DFT results

a-Al₂O₃ with an OH site density of 7.2 sites/nm², reaction O-H* + Ru(EtCp)(NC4H4) → O-Ru(EtCp)* + pyrrole (Ru(EtCp)(NC4H4) = (ethylcyclopentadienyl)(pyrrolyl)ruthenium), 10 Pa gas pressure, 1.11 nm² cell | transition-state theory on HSE06-D3(BJ)//r²SCAN+rVV10 (remark: r2SCAN+rVV10 missed its lab check on sticking probabilities; a lower path may exist; one patch of a glass that a learned potential made; the slab has a lower form) | Arrhenius Ea of the reaction from the adsorbed state at 250 °C 1.94 eV | decadic logarithm of the rate coefficient in s⁻¹ for reaction out of the adsorbed state at 250 °C -4.9 | log kb (base 10, backward reaction, s⁻¹) at 250 °C 9.7 | log10 γ (γ = reaction probability per collision) at 250 °C -5.2
wurtzite GaN, Er_Ga, charge-neutral | r²SCAN + T-matrix (remark: not checked against measurements) | phonon frequency at the scattering resonance 2.6 THz
the reaction NH3* + O* → NH2* + OH* on RuAl(100) | non-spin-polarized r²SCAN+rVV10//rev-vdW-DF2 in VASP (remark: the same calculation in rev-vdW-DF2 missed its lab check; these minima needn't be the lowest) | forward activation energy from the local minimum immediately preceding the transition state 0.187 eV | reverse activation energy relative to the adjacent product-side local minimum 0.097 eV
clean TiN (100) facet, MoO2Cl2 adsorbed on a full inhibitor layer of pivalic acid (bound by tBuCOOH → C5H9O2* + ½ H2; 3.9 per nm²), lateral cell area: 1.78 nm² | transition-state theory on optB88-vdW//r²SCAN+rVV10 (remark: not checked against measurements; the adsorbed precursor is ionized, so this holds only at about one per cell; the reference layer relaxed to a lower form; with estimated vibrations) | Arrhenius parameter Ea of molecular desorption at 400 °C 0.55 eV | log10 k_des (k_des in s⁻¹) for desorption of the intact molecule at 250 °C 11.1 | log10 k_des (k_des in s⁻¹) for desorption of the intact molecule at 400 °C 12.3 | log10 k_des (k_des in s⁻¹) for desorption of the intact molecule at 550 °C 13.0